Simulation summary

When Rb2GeAs2 in Ibam is calculated with r²SCAN+rVV10, the net magnetic moment μ is 0.0 μB per atom. When YCuAs2 in P4/nmm, #129 is calculated with r²SCAN+rVV10, the net magnetic moment μ is 0.0 μB per atom. We ran r²SCAN+rVV10 on Bi(BF4)F2 in P21, #4 and found that its net magnetic moment μ is 0.0 μB per atom. When RuCuBe2 in P4/mmm is calculated with r2SCAN, the net magnetic moment μ is 0.0 μB per atom. We ran r²SCAN+rVV10 on PbLa2S4 in Cc, #9 and found that its net magnetic moment μ is 0.0 μB per atom. We ran r2SCAN on Ti4C3N in Pm-3m, #221 and found that its net magnetic moment μ is 0.0 μB per atom. When GaSe in P-3m1, #164 is calculated with r²SCAN+rVV10, the net magnetic moment μ is 0.0 μB per atom. We ran r2SCAN on MgCl2 in P-31m, #162 and found that its net magnetic moment μ is 0.0 μB per atom. We ran r2SCAN on LiCu3S2 in Pn-3m, #224 and found that its net magnetic moment μ is 0.0 μB per atom. We ran r²SCAN+rVV10 on 3R β-CuSCN in R3m, #160 and found that its net magnetic moment μ is 0.0 μB per atom. We ran r²SCAN+rVV10 on CaCuICl2 in P-3m1, #164 and found that its net magnetic moment μ is 0.0 μB per atom. When Li2GaAlSi2 in P-4m2 is calculated with HSE06, the net magnetic moment μ is 0.0 μB per atom.